{"formula": "Zr8TeSe2S", "sg": "P2/m", "case": "2/2 superlattice", "xc": "LDA", "DOS near E_F (about ±0.4 eV) [states/eV per atom]": 0.600}
{"formula": "MnFeW2P4", "sg": "P-3m1", "case": "1 + 1 superlattice", "xc": "PBEsol", "density [g/cc]": 9.590, "avg. NN distance r_NN [Å]": 2.314, "unit-cell edge length a [Å]": 3.230, "unit-cell parameter c [Å]": 11.54, "mean nearest-neighbour (NN) distance of iron for a coordination number of 6 [Å]": 2.231, "mean nearest-neighbour (NN) distance of manganese for a coordination number of 6 [Å]": 2.304}